Computed values

1. 4H-SiC [P6_3mc, No. 186], magnesium–vacancy complex (Mg_Si–Va_C), 4H polytype, charge +1, spin 1/2, on the hexagonal site of Si and the quasi-cubic site of C, about C1 symmetry, nucleus: Si with 4 C at 1.85 to 1.89 Å, 1.85 Å from the atom with the most spin, mean of 2 alike: DD-PBE0 on HSE06 geometries (remark: the isotropic part lacks core polarization) ²⁹Si isotropic hyperfine coupling constant 23.7 MHz, b(²⁹Si) (A∥ = a + 2b) -1.11 MHz